Simulation summary

Compound & Symmetry & Case & Method & Remark & Result & expt. \\
\hline
CdTe & Pnma & (010) surface, 9.5 Å film & HSE06 hybrid DFT & - & E$_{surf}$ 0.16 J/m2 & - \\
monoclinic MgNb$_{2}$O$_{8}$Ti & C2 & - & DD-r²SCANH & - & computed largest E$_{g}$ near the Fermi energy 4.560 eV; computed energy of the lowest unoccupied state relative to the highest occupied state 4.560 eV & - \\
double perovskite AlH$_{6}$K$_{2}$Li & - & neutral lithium vacancy defect, 40-atom cell & HSE06 hybrid DFT & - & computed largest E$_{g}$ near the Fermi energy 3.637 eV; computed energy of the lowest unoccupied state relative to the highest occupied state 0.000 eV & - \\
tetragonal CaGe$_{2}$Rh$_{2}$(100) & P4/nmm & 4.2 Å film & GGA-PBEsol & - & work function 4.01 eV & - \\
β-cristobalite O$_{2}$Si & I$\bar{4}$2d & substitutional chromium impurity at the silicon site, 1 in 16 & r²SCAN+rVV10 & - & cell spin magnetic moment 2 μ_B; largest local magnetic moment (spin contribution) 1.612 μ_B & - \\
BaMnRhP2 & I-4m2 & Re substituting for Mn, 1 in 5 & r2SCAN meta-GGA & - & electronic DOS in a window of about ±0.4 eV centered on the Fermi energy 0.507 states/eV per atom & - \\
orthorhombic GaPt$_{2}$Sc$_{2}$ & Immm & - & HSE06 hybrid DFT & - & electronic DOS in a window of about ±0.4 eV centered on the Fermi energy 0.425 states/eV per atom & - \\
monoclinic Ba$_{2}$Ir$_{3}$O$_{8}$(110) & C2/m & 5.6 Å film & HSE06 hybrid DFT & - & computed band-gap energy 0.00 eV & - \\
monoclinic GeSSe$_{3}$Sn & Cm & - & rVV10 & - & volume 24.5 A^3/atom & - \\
tetragonal CaLa$_{2}$Zn & P4mm & neutral zinc vacancy defect, 32-atom cell & r²SCAN+D3(BJ)-ATM+SOC & - & electronic DOS in a window of about ±0.4 eV centered on the Fermi energy 1.121 states/eV per atom & - \\
cubic MgO$_{2}$ & - & substitutional palladium impurity at the magnesium site, 1 in 16 & PBEsol+SOC & - & cell spin magnetic moment 1.993 μ_B; largest local magnetic moment (spin contribution) 1.177 μ_B; maximum absolute site-resolved orbital moment m$_{orb}$ 0.156 μ_B & - \\
tetragonal Ni$_{2}$PtRu(110) & P4/mmm & 7.4 Å film & PET-OMat-S (machine-learned potential) & - & E$_{surf}$ 2.33 J/m2 & - \\
hexagonal CuLa$_{3}$S$_{7}$Si & P6$_{3}$ & substitutional arsenic impurity at the sulfur site (site 3 of 3), 1 in 28 & vdW-DF2 & - & cell spin magnetic moment 1.006 μ_B; largest local magnetic moment (spin contribution) 0.266 μ_B & - \\
monoclinic Ge$_{4}$Si$_{3}$Sn & Pm & neutral tin vacancy defect (site 2 of 2), 32-atom cell, from the pure elements & optB86b-vdW & doubtful: it includes the strain energy of another functional's geometry & energy of formation 1.22 eV & - \\
CoPt$_{2}$Zr & - & (100)-oriented slab, about 8 Å thick ({110} on the underlying tetragonal axes), with Ir for the outermost Co & HSE06 hybrid DFT & doubtful & work function 4.40 eV & - \\
monoclinic BiKO$_{2}$ & C2/c & substitutional tin impurity at the bismuth site, 1 in 8 & HSE06 hybrid DFT & - & computed largest E$_{g}$ near the Fermi energy 1.569 eV; computed energy of the lowest unoccupied state relative to the highest occupied state 1.569 eV; cell spin magnetic moment 1 μ_B; largest local magnetic moment (spin contribution) 0.128 μ_B & - \\
rhombohedral AlCdSSb & R3m & - & rev-vdW-DF2 & - & computed E$_{g}$^dir 0.170 eV & - \\
monoclinic HfPbSe$_{4}$Tl$_{2}$ & C2/c & neutral native hafnium interstitial, 32-atom cell, from the pure elements & r²SCAN+SOC & doubtful: it includes the strain energy of another functional's geometry & energy of formation 1.84 eV & - \\
cubic C$_{2}$N$_{4}$Si & Pn$\bar{3}$m & - & GGA-PBEsol & - & median ħω of optical transitions 5.958 eV & - \\
VCr5Pd2 & P-4m2 & - & HSE06 hybrid DFT & - & formation energy per atom 0.90 eV/atom & - \\
monoclinic CoLa$_{2}$MnO$_{6}$ & - & - & PBEsol+DMFT & - & computed band-gap energy 2.34 eV & - \\
beta′-MoO$_{3}$ & - & - & r2SCAN meta-GGA & doubtful: it includes the strain energy of another functional's geometry & formation energy per atom -2.12 eV/atom & MoO3 (Pnma): formation enthalpy -180 kcal/mol \\
Cu3SbTe2Se2 & C2 & - & HSE06 hybrid DFT & doubtful: it includes the strain energy of another functional's geometry & formation energy per atom -0.20 eV/atom & - \\
orthorhombic BeS$_{2}$Zn & Pna2$_{1}$ & - & HISS & - & computed E$_{g}$^dir 5.182 eV; harmonic average of the effective mass of holes over crystal directions 0.548 m_0 & - \\